DFT results

Formula  System  Method  Remark  log10 of the W(110)/Si3N4 uptake rate ratio at 150 °C  log10 of the W(110)/Si3N4 uptake rate ratio at 250 °C
bare W(110) versus amorphous Si3N4 with 4.3 NH2 and 4.3 NH per nm²  initial uptake of HfCl4 after the inhibitor CF3COOH (100 Pa; a layer with a one-molecule gap in each cell wherever it stays), precursor at 10 Pa  transition-state theory on r2SCAN+rVV10 (no better than guessing on published processes)  this method missed its lab check on sticking probabilities; first steps on ideal surfaces, not a film's selectivity; one patch of a glass that a learned potential made; the slab has a lower form; this approach missed its lab check on selectivity; uptake on Si3N4 may be too high; uptake on W(110) is rough  3.1  3.5